As₃Ir (space group Im3̄) by DFT-PBE -> magnetization M 0.0 μ_B/atom
Pd₂ScZr (space group Fm3̄m) by DFT (r2SCAN) -> magnetization M 0.0 μ_B/atom
AgCs₂TaTe₄ (space group Fddd) by DFT-PBE -> magnetization M 0.0 μ_B/atom
O₄V₃ (space group Fdd2) by r²SCAN+U -> magnetization M 0.0 μ_B/atom
MgSeO3 (space group P213) by DFT-PBE -> magnetization M 0.0 μ_B/atom
BiInSe₃ (space group R3m) by vdW-DF3-opt2 -> magnetization M 0.0 μ_B/atom
Cl₃LiV (space group R3̄) by r²SCAN+U+rVV10 -> magnetization M 0.0 μ_B/atom
AgCl₂Na (space group R3̄m) by DFT (r2SCAN) -> magnetization M 0.0 μ_B/atom
Ba3PbHfO6 (space group R-3c) by DFT (r2SCAN) -> magnetization M 0.0 μ_B/atom
Fe₂ScSi₂ (space group Pbcm) by DFT-PBEsol -> magnetization M 0.0 μ_B/atom
scheelite-type EuMoO₄ by DFT-PBE -> magnetization M 1.2 μ_B/atom
Fe₆P₂Si (space group P6̄2m) by DFT-PBE -> magnetization M 1.1 μ_B/atom
ClLa₂LuO₄ (space group P4/mmm) by r²SCANh -> magnetization M 0.0 μ_B/atom
KNaHg2Cl6 (space group Pmn21) by r²SCAN+rVV10 -> magnetization M 0.0 μ_B/atom
MgScSe₂ (space group P3̄m1) by DFT (r2SCAN) -> magnetization M 0.0 μ_B/atom
In₅Ni₂Sn (space group P4̄m2) by DFT (r2SCAN) -> magnetization M 0.0 μ_B/atom
Na4TeO5 (space group C2/c) by DFT-PBE -> magnetization M 0.0 μ_B/atom
CMn₂ (space group I4₁/amd) by DFT (r2SCAN) -> magnetization M 0.0 μ_B/atom
F₁₂KNi₄ (space group R3̄) by r²SCAN+U -> magnetization M 0.3 μ_B/atom
Br₃O₉P₅ (space group R3m) by r²SCAN+D3 -> magnetization M 0.0 μ_B/atom
Mg5ZnBi3Sb (space group P3m1) by HSE06+D3 -> magnetization M 0.0 μ_B/atom
I₃KMn (space group Pnma) by DFT-PBE -> magnetization M 0.0 μ_B/atom
1T-MnSe₂ by DFT (r2SCAN) (remark: the magnetic order is undecided) -> magnetization M 1.0 μ_B/atom; vs expt.: MnSe2 (P-3m1): saturation moment per atom = 1.3 μB (monolayer, film, approximate, MBE-grown on GaSe-seeded GaAs)
EuN₂V (space group R3̄m) by DFT-PBE -> magnetization M 1.5 μ_B/atom